Simulation summary

Within RPBE, a single Cu adatom on Co(0001) with Si in a quarter of its top layer (remark: the added element's arrangement is assumed) is found to have a nearest-neighbor Co distance at the saddle point of the minimum-barrier hop of 2.38 Å, an adatom z coordinate at the saddle point of the easiest hop, with the clean surface's topmost atom at z = 0 of 1.92 Å, a net Bader charge at the saddle point of the lowest-energy hopping path of 0.04 e and a magnitude of the adatom's Hirshfeld spin moment at the transition state of the lowest-barrier hop of 0.06 μ_B.